{"compound": "LiInO2", "space_group": "P4_12_12", "method": "optB88-vdW", "mean electron effective mass [m_e]": 0.34}